Simulation summary

We ran ωB97X-D3(BJ) on the reactant complex of the gas-phase silylation Co(acac)2 + SiHCl3 → Co(SiCl3)(acac) + Hacac (quartet; Hacac: acetylacetone (enol), acac: acetylacetonate) and found that its Co-O distance (bond that the reaction breaks) is 1.95 Å, its Co-O Mayer bond order (bond that the reaction breaks) is 0.95, its H-Si distance (bond that the reaction breaks) is 1.46 Å, its H-Si Mayer bond order (bond that the reaction breaks) is 0.94, its Co-Si distance (bond that the reaction forms) is 3.77 Å and its Co-Si Mayer bond order (bond that the reaction forms) is 0.00.